DFT results

LDA predicts that Ca1 Cu3 O6 Sn2 (#99) has a volume of 14 Å³/atom.
PBE0 gives Cd2 Mg6 S9 Te3 Zn4 (#6) an onset of strong absorption (10 per μm) of 4.429 eV, a reflectance at 589 nm of 15.92 %, a refractive index at 589 nm of 2.328, an extinction coefficient at 589 nm of 0.001, a refractive index at 193 nm of 3.123 and an extinction coefficient at 193 nm of 1.386.
PBEsol+DMFT gives Ag1 As3 Ca2 Ni4 (#115) a calculated band gap of 0.0 eV.
PBEsol gives N1 Pd1 S1 Sc1 (#123) (remark: without LO-TO splitting) a highest zone-center phonon frequency of 368 cm-1.
r2SCAN+SOC gives C2 Si3 Sn1 (#156) (under 12 GPa pressure) a calculated band gap of 0.0 eV.
PET-OMAD-S (machine-learned potential) gives Al1 Ga1 P1 Sb1 (#10) (remark: without LO-TO splitting) a highest zone-center phonon frequency of 406 cm-1.
MVS gives Al1 Ba1 Cu1 Lu1 O5 (#99) a density of states within about 0.2 eV of the Fermi level of 0.079 states/eV per atom.
r2SCAN gives Ce1 In1 Rh1 (#189) ((0001) in-plane biaxial strain of +1.5%) a calculated band gap of 0.0 eV.
MACE-MPA-0 (machine-learned potential) gives Co3 Fe1 Sc2 (#166) ((0001) in-plane biaxial strain of -1.6%) a volume of 14 Å³/atom.
HSE06 predicts that Fe1 Ru1 Ta1 Tl1 (#216) (remark: doubtful) has a calculated smallest direct gap of 0.834 eV.
LMBJ predicts that Cu1 F3 (#12) has a net magnetic moment of 0.5 μB/atom.
PBEsol+DMFT predicts that C1 Cr1 Nb1 Zr1 (#187) has a largest lasting moment of a d shell in the paramagnet of 0.719 μB, a largest instantaneous moment of a d shell of 2.105 μB and a mass enhancement of the quasiparticles of 1.366.
PET-OMat-S (machine-learned potential) gives Ge1 In2 Te4 (#119) a formation energy of -0.1 eV/atom.
r2SCAN predicts that Cr2 W5 (#12) has a shortest distance from W to its first shell of neighbours of 2.635 Å and a longest distance from W to its first shell of neighbours of 3.143 Å.
WC predicts that P1 Te1 U1 (#129) has a density of states within about 0.2 eV of the Fermi level of 2.425 states/eV per atom, a spin polarisation near the Fermi level of 78.90 % and a largest spin moment on one atom of 1.550 μB. In experiments on P1 Te1 U1 (UGeTe type, I4/mmm), the ordered moment is 1.4 μB (for U).
HSE06 gives Ru2PtAl3 (Cmmm) a volume of 13 Å³/atom.